First-principles data

NaBiF4 (I41/amd), element: F, temperature: 800, vacancies: 0 by PET-MAD corrected by r2SCAN, by classical dynamics (remark: the mean slope of a curved Arrhenius plot) -> E$_{a}$ for F diffusion (perfect lattice, DFT-corrected MLIP-MD) 0.39 eV
SnSr$_{2}$F$_{6}$ (C2/m, #12) by PET-MAD corrected by r2SCAN+rVV10, by classical dynamics (remark: the mean slope of a curved Arrhenius plot) -> E$_{a}$ for F diffusion (perfect lattice, DFT-corrected MLIP-MD) 0.33 eV